According to PBEsol, the (1 0 1) surface plane of Y5Ru4Ga [P4/mmm] (13.3-Å-thick slab) has a specific surface energy of 1.8 J m⁻².
At the MACE-MPA-0 (machine-learned potential) level, CaSc4Ni5 [P4/mmm] shows a ΔE_f of -0.4 eV/atom.